Calculated properties

| Formula | Space group | System | Theory | Remark | Work function [eV] |
|---|---|---|---|---|---|
| Heusler SnCuRh₂ | Fm3̄m | (110) face, 6.5 Å slab | DFT-PBEsol | - | 4.8 |
| niobium vanadium silicide Nb₂VSi₂ | P4/mbm | (101) face, 12.4 Å slab | r2SCAN+SOC | - | 3.9 |
| Sc4Ga2O | I4/mmm | (100) surface, 8.4 Å film | DFT (LDA) | - | 3.2 |
| Pd-Ni compound PdNi₅ | P3̄m1 | (101̄0) face, 6.6 Å slab | DFT-HSE06 | doubtful: the cells may be in different spin or electronic states, so their differences needn't come from the stated change | 4.4 |
| Zr-Zn-In compound Zr₂ZnIn | - | (100) film, ~11 Å thick ({110} of the parent tetragonal lattice), outermost In replaced by Cd | vdW-DF-cx | - | 3.4 |
| MoNbSe₃Te | Pmn2₁ | sheet, 2-layer slab | DFT (LDA) | doubtful | 5.7 |
| Pd-Ga-Al compound Pd₆Ga₈Al | R3̄ | (0001) face, 10.3 Å slab | DFT-HSE06 | - | 4.3 |
| Ba2Ca7 | P-31m | (10-10) surface, 11.9 Å film | DFT (LDA) | - | 2.7 |
| cobalt nickel boride CoNi₂B | Cmcm | (110) face, 7.8 Å slab | DFT-r2SCAN | doubtful | 4.7 |
| Rh-Co-Ni compound RhCo₂Ni | I4/mmm | (100) face, 7.1 Å slab | vdW-DF2 | - | 5.1 |
| Ru-Rh-Pt compound RuRh₂Pt₆ | C2/m | (010) face, 7.7 Å slab | DFT-r2SCAN | - | 5.5 |
| Mg-Nb-Ir compound MgNb₂Ir₃ | P4/mmm | (110) face, 8.3 Å slab | DFT (LDA) | - | 4.3 |
| Nb-Rh compound NbRh₅ | - | (100) film, film thickness ~8 Å | DFT-r2SCAN | - | 4.7 |
| lanthanum manganese ruthenium phosphide LaMnRuP₂ | I4̄m2 | (100) face, 6.0 Å slab | DFT-PBEsol | doubtful | 3.8 |
| La4Br5Cl | C2/m | (010) surface, 6.0 Å film | DFT-r2SCAN | - | 2.7 |
| Ti-Mo compound TiMo₃ | Cmmm | (010) face, 4.5 Å slab | DFT-PBEsol | - | 4.6 |
| Ta-W compound Ta₃W | - | (110) film, roughly 9 Å in thickness, outermost W sites occupied by Re | TASK | - | 4.4 |
| TaMo3C2N2 | P-6m2 | (11-20) surface, 7.2 Å film | r2SCAN+SOC | - | 4.0 |
| B11 AgTi | P4/nmm | (101) face, 13.5 Å slab | DFT-HSE06 | - | 4.1 |
| iridium palladium silicide Ir₂PdSi₂ | P4/mbm | (100) face, 10.5 Å slab | r2SCAN+SOC | - | 5.1 |
| Ti-V-Pt compound TiV₄Pt₅ | P4/mmm | (110) face, 7.6 Å slab | r2SCAN+SOC | - | 4.7 |
| LaPd4Ge2 | P42/mnm | (001) surface, 5.9 Å film | DFT-PBEsol | - | 3.9 |
| Ir-Co-Ni compound IrCo₃Ni | R3m | (112̄0) face, 5.1 Å slab | DFT-PBEsol | - | 4.8 |
| La-Pt-Pd compound La₂PtPd₂ | Immm | (001) face, 12.1 Å slab | DFT-HSE06 | - | 2.3 |